First-principles data

F on O's site in amorphous In-Ga-Zn oxide (In:Ga:Zn = 3:2:1), at an O site originally bonded to Ga at 1.91 Å, In at 2.17 Å, In at 2.21 Å, Zn at 2.24 Å | HSE06 (relaxed in HSE06) (remark: a learned potential made the glass; not checked against measurements; one site in one model; includes a lasting rearrangement of the glass) | Fermi level, counted upwards from the conduction band minimum, at which the ion takes two electrons and parts into a neutral O vacancy and a distant ion (charge +1) 0.79 eV
zircon-type HfSiO₄, Sb_Hf center, charge -2, spin 1/2, about D2d symmetry, nucleus: Sb with 4 O at 2.25 Å, part of the defect and with the most spin | hybrid DFT (HSE06) (remark: this charge is never the stable one) | quadrupole coupling eQVzz/h of ¹²¹Sb 1071 MHz | field-gradient asymmetry η 0.00 | net spin on the atom (in its Voronoi cell) 0.476 electrons | net s spin on the atom (in its PAW sphere) -0.004 electrons | net p spin on the atom (in its PAW sphere) 0.414 electrons | net d spin on the atom (in its PAW sphere) 0.004 electrons
amorphous In-Zn oxide (In:Zn = 1:1), Zn atom (bonded to 4 O; 3.58 Å from the defect) at an O vacancy (charge +2; the missing O was bonded to 1 In and 2 Zn; nearest metals Zn at 2.0 Å, In at 2.1 Å, Zn at 2.4 Å, Zn at 3.4 Å and Zn at 3.4 Å) | DFT (r2SCAN) (remark: not checked against measurements; a learned potential made the glass; includes a lasting rearrangement of the glass; without the cell's charged background, about 0.2 eV higher per unit of positive charge; with the core hole its sign may differ) | initial-state Zn 1s binding-energy shift (relative to its element's mean in the defect-free film) 0.08 eV | initial-state Zn 1s binding-energy shift (relative to the same atom without the defect) -0.02 eV
reaction Si2H6* → 2 SiH3* on Si-terminated CoSi2(111) precovered with 0.7 iPr-dad per nm², 1.49 nm² cell, iPr-dad: 1,4-diisopropyl-1,4-diazabutadiene | rev-vdW-DF2 (remark: not checked against measurements) | reaction energy (each species adsorbed separately) -1.60 eV
Pd-doped stepped Mo(321) (one dopant atom on the Mo site 2.3 Å below the surface) | RPBE on rescaled rev-vdW-DF2 geometries (remark: the same calculation in rev-vdW-DF2 missed its lab check on pure metals) | substitution energy (Pd taken from solid Pd, Mo returned to solid Mo) 1.19 eV | segregation energy (from the like site 4.0 Å deep, negative if this site is favored) 0.35 eV
w-AlN, Nᵢ center, spin state with total moment 1 μB for defect charge -2 and 0 μB for defect charge -3 | hybrid DFT (HSE06) (remark: one charge is never the lowest (negative U); such energies were too low in their lab check) | vertical photoionization energy (electron release from charge -3) 2.80 eV | vertical emission energy if radiative (hole capture at charge -3) 2.80 eV
zinc-blende AlAs in F4̄3m, (O_As + O_As) complex, charge +2, atom: Al with 2 O at 1.89 Å and 2 As at 2.58 Å, 1.9 Å from the defect | r2SCAN ΔSCF (remark: such values missed their lab check, which had only other elements; one k-point can split like atoms by about 0.3 eV) | core-level Al 2p binding-energy shift (relative to the perfect crystal) 2.25 eV | initial-state part of the Al 2p shift (relative to the perfect crystal) 1.88 eV | final-state (screening) part of the Al 2p shift (relative to the perfect crystal) 0.37 eV
gaseous SiH3(dmae), name: (2-dimethylaminoethoxy)silane | binary-encounter-Bethe (BEB) theory on Hartree-Fock orbitals with an ωB97M-V threshold (remark: this method missed its lab check) | peak total electron-impact ionization cross section 17.7 Å²
zinc-blende InP in F-43m, Mg on In's site next to Sn on In's site, charge 0 | DFT (r2SCAN) (remark: such values missed their lab check, which had only other elements; one k-point can split like atoms by about 0.3 eV) | initial-state In 3d binding-energy shift from the perfect crystal (mean over 2 atoms 5.5 Å from the defect's centre, the lower in value of 2 sorts there) -0.12 eV | initial-state In 3d binding-energy shift from the perfect crystal (one atom 5.5 Å from the defect's centre, the higher in value of 2 sorts there) 0.14 eV | initial-state In 3d binding-energy shift from the perfect crystal (one atom 6.2 Å from the defect's centre) -0.12 eV | initial-state In 3d binding-energy shift from the perfect crystal (one atom 6.3 Å from the defect's centre) 0.14 eV
gaseous BMe2, name: dimethylboron | G0W0@ωB97X-D3(BJ)//ωB97X-D3(BJ) (remark: not checked against measurements) | binding energy of occupied level 1 (counted from the highest, with levels of like energy grouped) 7.5 eV | binding energy of occupied level 2 (counted from the highest, with levels of like energy grouped) 12.0 eV | binding energy of occupied level 3 (counted from the highest, with levels of like energy grouped) 12.2 eV | binding energy of occupied level 4 (counted from the highest, with levels of like energy grouped) 14.0 eV | binding energy of occupied level 5 (counted from the highest, with levels of like energy grouped) 14.3 eV | binding energy of occupied level 6 (counted from the highest, with levels of like energy grouped) 14.8 eV
amorphous In-Ga-Zn oxide (In:Ga:Zn = 4:1:1), In atom (with a share of the trapped electrons; neighbours O at 2.11, 2.12, 2.17 and 2.17 Å; nearest metal In at 2.94 Å; 1.87 Å from the defect) at an O vacancy (charge 0; the missing O was bonded to 2 In and 1 Ga; nearest metals In at 1.3 Å, In at 1.9 Å, Ga at 2.6 Å, Zn at 3.1 Å and In at 3.9 Å) | HSE06 on r2SCAN geometries (remark: such values missed their lab check, which had only other elements; a learned potential made the glass) | quadrupole coupling C_Q of ¹¹⁵In 174 MHz | field-gradient asymmetry η 0.65
gaseous Ir(NH2)2F4 | PW6B95-D3(BJ)//ωB97X-D3(BJ) (remark: the doublet is spin-contaminated, so the true gap may be twice this; strong spin-orbit coupling is left out) | energy of the doublet relative to the quartet 26.3 kJ/mol
monoclinic HfO₂ in P2₁/c, (Ca_Hf + Hᵢ) complex, spin state with total moment 1 μB for defect charge 0 and 0 μB for defect charge -1 | DFT (r2SCAN) (remark: one charge is never the lowest (negative U); such barriers missed their lab check, and real ones can be far lower) | classical capture barrier from the configuration-coordinate curves (electron capture at charge 0) 1.55 eV
near-interfacial Zn_i defect in an a-Al₂O₃/a-InGaZn₄O₇ stack, 4.0 Å into the amorphous Al2O3 from interface 1, bonded to 5 O at charge +2, Fermi level at the VBM of amorphous InGaZn4O7, against hcp Zn | DFT (r2SCAN) (remark: one site in one model; not converged with the cell's size; not checked against measurements) | formation energy (charge +2) -3.21 eV
luzonite Ga₃AlAs₄, Cl_As center, ordered alloy | G0W0 from r2SCAN + r2SCAN relaxation energies (remark: not converged with the cell's size; not checked against measurements) | transition level above valence band (+2/0) 1.22 eV
H loss from Ru(C₆H₆)(chd)* to give Ru(cyclo[CCHCHCHCHCH])(chd)*, with H left adsorbed, on Ru(0001) already covered by 7.5 adsorbed CO per nm², 1.59 nm² cell, chd: 1,3-cyclohexadiene | harmonic transition-state theory on rev-vdW-DF2 (remark: this method missed its lab check on clean surfaces' barriers; any barrier to entering the layer is left out) | log10 of the reaction probability per collision from the gas (300 °C, if the layer doesn't block it) 0.0
reaction Ir(CH2CHCHCH2)Cp(g) + 2/11 (CH3)3CNH2(g) → Ir(s) + CpH(g) + 25/22 CH2CHCHCH2(g) + 2/11 HCN(g) | ωB97M-V with measured sublimation enthalpies (remark: this method missed its lab check) | reaction enthalpy at 298 K 0.43 eV
fluorinated m-ZrO₂(1̄11) with 18.0 F/nm², reaction Zr(acac)2* + F* + Hacac(g) → Zr(acac)3* + HF(g) at a top Zr atom (originally bonded to 6 F; already out on the surface, 6.4 Å from its lattice site), reconstructed surface, 1.33 nm² cell | HSE06-D3(BJ)//r2SCAN+rVV10 (remark: not checked against measurements; crowded by its periodic images; the surface has many rebuilt forms, and lower ones may exist; the surface is metastable, as it has a lower form) | reaction energy of the ligand's uptake -0.08 eV
cubic Y2O3 in Ia-3, Al on Y's site next to a vacancy of O, charge 0, C1 symmetry | PBEsol at r2SCAN's lattice | mean distance from Al to 3 O neighbours (for the defect's Al) 1.883 Å
a-Ga-Zn-O (cation ratio Ga:Zn = 1:5), O atom (bonded to 1 Ga and 3 Zn; 3.60 Å from the defect) at an O vacancy holding one H (charge -1; as H on metal; the missing O was bonded to 4 Zn; nearest metals Zn at 1.6 Å, Zn at 1.8 Å, Zn at 2.1 Å, Zn at 2.3 Å and Zn at 3.1 Å) | DFT (r2SCAN) (remark: such values missed their lab check; a learned potential made the glass; it may ionize in a larger cell; metals trap two of the electrons, and in HSE06 such forms are almost never as stable as charge +1) | quadrupole coupling C_Q of ¹⁷O 3.71 MHz | field-gradient asymmetry η 0.30
bare W(110), I atom (in I3Ti; bonded to Ti, and to W of the surface) of reacted TiI4 (split into I3Ti (on W) and I (on W)), coverage 0.88 per nm² | PBEsol ΔSCF on r2SCAN+rVV10 geometries (remark: not checked against measurements; other products may be lower) | core-level I 3d5/2 binding-energy shift (relative to I bonded to Ti in gaseous titanium tetraiodide, after adding the adsorbate-free surface's work function) -1.44 eV
a-As₂Se₃, one H2 molecule, guest in the most stable position of one cell, its centre 3.15 Å from the nearest atom of the empty glass, nearest guest–host pair H–As at 3.14 Å | rev-vdW-DF2 on r2SCAN+rVV10 geometries (remark: not checked against measurements; a learned potential made the glass) | solution energy (from the free gas, negative if bound) -0.11 eV
GaN in the flat-layer P6_3/mmc-type hexagonal structure (planarity imposed), 16.7% of cation sites occupied by In, epitaxially strained to the (0001) plane of the wurtzite phase at -1% biaxial strain, single Ga₄₀In₈N₄₈ SQS | DFT-LDA (remark: not checked against measurements) | energy relative to the wurtzite film 603.8 meV per formula unit
(101) surface of α-cristobalite SiO₂ with 4.9 Q³ silanols/nm², band of the bend of OH bonded to Si (mixed with the Si-O stretch of OH bonded to Si; motion of the slab's own bonds; 2 modes per cell) at the reacting site before the step O-H* + HfCp2Me2 → O-Hf(C5H5)2Me* + CH4, A_cell = 1.6 nm² | r2SCAN+rVV10 | share of the named motion in the band 62 %
amorphous indium gallium zinc oxide with an atomic ratio of In:Ga:Zn = 2:1:2, O atom (bonded to 3 In and 1 Zn; to 2 In and 2 Zn without the defect; 1.90 Å from the defect) at an O vacancy (charge +2; the missing O was bonded to 2 In and 1 Zn; nearest metals In at 1.7 Å, In at 2.4 Å, Zn at 2.8 Å, Ga at 3.1 Å and Zn at 3.5 Å) | DFT (r2SCAN) (remark: not checked against measurements; a learned potential made the glass; without the cell's charged background, about 0.2 eV higher per unit of positive charge; with the core hole its sign may differ) | initial-state O 1s binding-energy shift (relative to its element's mean in the defect-free film) 0.29 eV | initial-state O 1s binding-energy shift (relative to the same atom without the defect) -0.06 eV
monoclinic ZrO₂, space group P21/c, with Al on 3.12% and V on 3.12% of cation sites, stress-free, Zr₃₀AlVO₆₄ SQS supercell, one configuration | r2SCAN+rVV10 | mean static permittivity (at fixed strain) 20.6 | lowest principal static permittivity (at fixed strain) 16.7 | middle principal static permittivity (at fixed strain) 21.5 | highest principal static permittivity (at fixed strain) 23.4
rutile SnO₂, Mg_Sn center, spin state with total moment 1 μB for defect charge -1 and 0 μB for defect charge -2 | hybrid DFT (HSE06) | mass-weighted displacement ΔQ between the charge states (-1/-2) 3.01 amu^½ Å | largest displacement of an atom between the charge states (-1/-2) 0.17 Å
4H-SiC in P6₃mc, (Cl_C + Ti_Si) complex, 4H polytype, charge 0, spin 1/2, on the quasi-cubic site of C and the quasi-cubic site of Si, about Cs symmetry, nucleus: Si with 4 C at 1.83 to 1.90 Å, 3.23 Å from the atom with the most spin, mean of 2 alike | hybrid DFT (HSE06) (remark: the ground state is unsure) | net spin on the atom (in its Voronoi cell) 0.005 electrons | net s spin on the atom (in its PAW sphere) 0.001 electrons | net p spin on the atom (in its PAW sphere) 0.002 electrons
InAlP₂ in P4̄m2, Pdᵢ center | r2SCAN with HSE06 band edges (remark: a lower state may be missing) | zero phonon line (electron capture at charge +1) 2.05 eV | relaxation energy (electron capture at charge +1) 0.33 eV | emission width at 300 K (electron capture at charge +1) 0.32 eV
Si(111)(2×2) + 3.9 Br/nm², adsorbed on the bare adatom–rest-atom surface, reaction HBr(g) → Br(surface) + 1/2 H2(g), A = 1.53 nm² per surface cell | RPBE//r2SCAN+rVV10 (remark: r2SCAN+rVV10 missed its lab check on metals) | mean reaction energy (from zero up to this coverage) -1.51 eV
solid C15H39N4SbSi3 (SMILES C[Si](C)(C)[N]1CCN2CC[N]([Si](C)(C)C)[Sb]1[N]([Si](C)(C)C)CC2), molecular crystal, SG R3̄, 2 f.u./primitive cell | rev-vdW-DF2 | mean Sb-N bond length 2.083 Å | mean Si-N bond length 1.741 Å | mean Si-C bond length 1.885 Å | shortest intermolecular H-H contact 2.23 Å | shortest intermolecular C-H contact 2.92 Å | shortest intermolecular C-C contact 3.78 Å
Mo3Al in Pm-3n, P migration by the interstitial mechanism | r2SCAN + harmonic transition-state theory (remark: not checked against measurements; most of the impurity would be trapped at vacancies, so a measured diffusivity would be lower) | log10 of the diffusivity in m²/s (100 °C) -10.0 | log10 of the diffusivity in m²/s (400 °C) -8.5 | log10 of the diffusivity in m²/s (800 °C) -7.9 | activation energy of diffusion (Arrhenius slope at 400 °C) 0.24 eV | log10 of the diffusion prefactor D0 in m²/s (400 °C) -6.8